Calculated properties

When GaN(0001) with 5.7 × 10¹⁴ HF/cm² adsorbed on an initial termination of 75% Ga–NH$_{2}$ and 25% Ga–NH$_{3}$ (in-plane supercell area: 1.05 nm2) is calculated with r2SCAN+rVV10 (remark: from a provisional projection; the polar slab has an unscreened field), the mean ICOHP of the intact back bonds to N before the modification (surface Ga bonded to 1 F of the added atoms) is -5.71 eV and the mean ICOHP of the intact back bonds to N after the modification (surface Ga bonded to 1 F of the added atoms) is -5.84 eV.